DFT results

According to mTASK, GeS4Si (I-4, #82) has a theoretical energy band gap of 3.62 eV. According to GGA-PBEsol, CuHfRuSi2 (I-4m2, #119) (+1.5% equibiaxial strain in (001)) (remark: without LO-TO splitting) has a highest-frequency Γ mode without LO–TO splitting of 537 cm-1. According to r²SCAN, BaSr3C8 (C2) has a ρ_calc of 3.366 g/cc, a ⟨d_NN⟩ of 1.769 Å, an a-axis lattice constant of 15.20 Å, a length of lattice vector b of 4.461 Å, a length of lattice vector c of 7.271 Å and a ∠(a, c) of the conventional cell of 96.57 °. According to HSE06, AlGaN4Sc2 (C2/m, #12) has a ΔH_f of -1.34 eV per atom. According to LMBJ, Rb2CaThS4 (P2/m) has an electron effective mass m* of 1.71 m₀. At the HSE06 level, CuAlSi2O6 (R32) (remark: doubtful) shows a harmonic average of the effective mass of holes over crystal directions of 2.790 m₀. At the MACE-MPA-0 (machine-learned potential) level, AgCuGa2La (I-4m2, #119) shows an atomic volume of 20.3 Å³ per atom. At the r²SCAN level, BaSn2Te3 (P-3m1, #164) shows a harmonic average of the effective mass of holes over crystal directions of 0.201 m₀.